Simulation summary

IrF6* → IrF5* + F* on Ir(211) precovered with 6.4 CH3/nm², slab area 1.09 × 10⁻¹⁴ cm² per cell by RPBE//rev-vdW-DF2 (remark: it binds differently on the clean surface) => transition-state energy relative to that on the clean surface, both referenced to the gas phase 1.70 eV